First-principles data

According to mBJ, BaBiAsO6 (No. 149) has an effective mass of electrons of 0.74 m₀.

According to rev-vdW-DF2, In5H9 (No. 107) (remark: doubtful) has a c-axis lattice parameter of 4.815 Å.

At the BLYP level, Ag2SrO2 (No. 164) shows a frequency of the lowest Γ-point optical mode (negative values denote imaginary frequencies) of 65.94 cm⁻¹.

At the r2SCAN level, Nb2Ta3Mo4 (P-3m1) shows a formation energy of -0.2 eV/atom.